Calculated properties

We ran rev-vdW-DF2 on trigonal SnPt3Te8 (#164) (+2% biaxial strain in the (0001) plane) and found that its volume is 26.8 Å³/atom.
When monoclinic ordered Ta0.5Nb0.5I3Br (#5) (-0.75% uniaxial strain along [010]) is calculated with HSE06+D3, the volume is 35.9 Å³/atom.